Q: What does r²SCAN+rVV10 give for the (110) surface of MgAl2Se4 [I-4]?
A: The E_surf is 0.72 J m⁻².

Q: What does r2SCAN give for tetragonal Zr3GeO8 [I-42m]?
A: The volumetric mass density is 5.97 g/cm^3 and the E_coh is 6.91 eV per atom.

Q: What does r²SCAN+rVV10 give for Sc2SiSe5 [P-1]?
A: The magnetic moment per atom is 0.00 μB/atom.

Task: estimate the r²SCAN+rVV10 result for triclinic In9C20F18 [P1].
Answer: theoretical E_gap 0.09 eV

Task: estimate the r²SCANh result for monoclinic BaSr4Lu2Bi4O18 [P21].
Answer: formation enthalpy -2.25 eV per atom

Task: estimate the r2SCAN result for orthorhombic zirconium tantalum nitride ZrTaN3 [Ibca].
Answer: shear modulus of elasticity 118.8 GPa and Young's modulus E 309 GPa

Task: estimate the r2SCAN result for tetragonal strontium zirconium rhenium oxide Sr2ZrReO6 [I4/m].
Answer: volumetric mass density 6.87 g/cm^3, E_compound − E_competing phases 33 meV/atom and E_coh 6.34 eV per atom

Task: estimate the r²SCAN+rVV10 result for monoclinic Mn2CrSbS6 [C2/m] (remark: the magnetic order is undecided).
Answer: magnetic moment per atom 0.50 μB/atom

Task: estimate the r²SCAN+U result for BaCo2GeO6 [P63/m] (no spin).
Answer: formation enthalpy -1.92 eV per atom

Q: What does HSE06 give for Cd(OH)Cl [P3m1]?
A: The theoretical E_gap is 3.95 eV.

Task: estimate the r2SCAN result for cubic perovskite caesium magnesium fluoride.
Answer: bulk modulus K 73 GPa

Q: What does r2SCAN give for NbNi2Pd9 [P-3m1]?
A: The formation enthalpy is -0.14 eV per atom.

Q: What does r²SCAN+U give for MnFe6In3GaTiO18 [Pc]?
A: The shear modulus of elasticity is 73 GPa and the Young's modulus E is 194 GPa.

Q: What does r2SCAN give for trigonal magnesium scandium titanium sulfide Mg6Sc7Ti5S24 [P-3m1]?
A: The average volume per atom is 20.8 Å3/atom.

Q: What does HSE06 give for rhombohedral lutetium scandium chromium nitride Lu2ScCr6N9 [R-3]?
A: The formation enthalpy is -1.12 eV per atom.

Task: estimate the r2SCAN result for rhombohedral Sc-Cr-Co compound ScCr2Co [R3m].
Answer: max. atomic moment 2.88 μB, Js 0.05 T and magnitude of the spin polarization at the Fermi level 42 %